Calculated properties

1. bare α-Al2O3 (0001) substrate, Al atom (bonded to O and 2 C, and to 3 O of the surface) of intact adsorbed AlMe2(OiPr), 0.73 nm⁻² coverage: r2SCAN ΔSCF on r2SCAN+rVV10 geometries (remark: its lab check passed, but had no case like this; at best metastable, as a reacted form is lower) Al 2p3/2 chemical shift referenced to the substrate's own Al 2p3/2 line 1.24 eV, Al 2p3/2 XPS shift due to initial-state effects, measured from the substrate's own peak 1.27 eV, final-state term of ΔEB(Al 2p3/2) relative to the substrate peak -0.03 eV
2. bare NiAl(110), surface Al atom (bonded to 6 Ni and 4 Al, and to Zn of the adsorbate; level with the adsorbate-free surface's top heavy atom; one of 2 alike) beside intact adsorbed ZnMe2, coverage 1.08 per nm²: r2SCAN ΔSCF on r2SCAN+rVV10 geometries (remark: its lab check passed, but had no case like this; at best metastable, as a reacted form is lower) Al 2p3/2 chemical shift referenced to the substrate's own Al 2p3/2 line -0.03 eV, Al 2p3/2 XPS shift due to initial-state effects, measured from the substrate's own peak 0.21 eV, final-state term of ΔEB(Al 2p3/2) relative to the substrate peak -0.24 eV
3. clean (110)-oriented RuAl surface, surface Al atom (bonded to 6 Ru and Al, and to O of the adsorbate; 0.1 Å above the adsorbate-free surface's top heavy atom) beside intact adsorbed Ti(OMe)4, 1.00 nm⁻² coverage: PBEsol ΔSCF on r2SCAN+rVV10 geometries (remark: its lab check passed, but had no case like this) Al 2p3/2 chemical shift referenced to the substrate's own Al 2p3/2 line 0.54 eV